Simulation summary

NiTe (P63/mmc) (on the lattice of CrTe) was studied in MS2, where its DOS within ~0.2 eV of EF equals 0.804 states/eV per atom, its spin polarization near EF equals -22.02 % and its max. atomic spin moment ms equals 0.779 μB.